{"formula": "MoSSe monolayer (Se side down) on a CoSi2(111) electrode", "xc": "r²SCAN+rVV10 with HSE06 band edges", "remark": "this method failed a lab check: a barrier's change between two contacts, against spectra", "electron Schottky barrier [eV]": 1.366, "hole Schottky barrier [eV]": 0.581}
{"formula": "Ti6Ge5(010) [Ibam] on Ca2Sn(001) [Pnma]", "xc": "r²SCAN+rVV10 with HSE06 band edges", "remark": "this method failed a lab check: a barrier's change between two metals on one substrate", "electron Schottky barrier [eV]": 0.39, "hole Schottky barrier [eV]": -0.01}